a single Ti adatom at a B step (with a triangular microfacet) of Ti(0001) | transition-state theory on PBEsol (remark: the same calculation in r2SCAN+rVV10 missed its lab check on barriers; functionals disagree on its spin) | Γ_hop per path for step descent at 25 °C: 5.2e-11 s⁻¹ | Γ_hop per path for step descent at 100 °C: 1.9e-06 s⁻¹ | Γ_hop per path for step descent at 250 °C: 0.29 s⁻¹ | Γ_hop per path for step descent at 400 °C: 220 s⁻¹